Computed values

CuInBr4 [C2/m], +2.4% biaxial strain in the (100) plane / PET-MAD-S 1.6+D3(BJ) (machine-learned potential) / mean atomic volume 27.2 Å3/atom
GeHf5N8 [F-43m] / WC / mean atomic volume 12.6 Å3/atom
SrRb2F2I2 [I4/mmm], same cell size and shape as Rb2CaF2I2 / r2SCAN / calculated minimum direct energy gap 4.660 eV
Ni5Nb3Ti2 [P4/mmm] / PBEsol / density of states N(E) averaged over approximately EF ± 0.2 eV 1.070 states/eV per atom
Be3Cd5S7Te [Cm], -2% [010] uniaxial strain / HSE06 / calculated minimum direct energy gap 2.234 eV / strain energy 2.152 meV atom⁻¹ / uniaxial stress (+ tensile, − compressive) -1.476 GPa
iron tetraboride [Pnnm] / r2SCAN / density of states N(E) averaged over approximately EF ± 0.2 eV 0.355 states/eV per atom
AlGa3Zn2O8 [R-3m] / SevenNet-l3i5+D3(BJ) (machine-learned potential) / mean atomic volume 10.3 Å3/atom
Cu3TeS3F [R3m] / PBEsol / me* 0.46 m₀
Rb2Na2AuBr2Cl [P2/m] / LDA / enthalpy of formation -1.43 eV per atom
Ga2O6BrCl [R3m] / HSE06 (remark: doubtful: two programs disagree under PBEsol) / lattice parameter c 18.63 Å
SnGeGa4Se8 [R3m] / PBEsol / reflectance R at λ = 589 nm 32.47 % / optical constant n at 589 nm 3.323 / imaginary refractive index (589 nm) 0.997 / optical constant n at 193 nm 1.250 / imaginary refractive index (193 nm) 2.379
TaAlCo4Mo2 [P-4m2] / PET-OMat-S (machine-learned potential) / enthalpy of formation 0.05 eV per atom
HfCo2NiO6 [R3], biaxially strained by +2.4% in the (0001) plane / AM05 / magnetic moment 0.20 Bohr magnetons per atom
Rb2PdF3Cl [Amm2] / PBEsol (remark: without LO-TO splitting) / highest Γ-point phonon frequency 504 cm^-1
Mg4Au3 [Immm], same cell size and shape as Au3Ag4 / PBEsol / density of states N(E) averaged over approximately EF ± 0.2 eV 0.291 states/eV per atom
Ca3FeNb2O9 [P-3m1] / r2SCAN+rVV10 (remark: doubtful: it includes the strain energy of another functional's geometry) / enthalpy of formation -2.92 eV per atom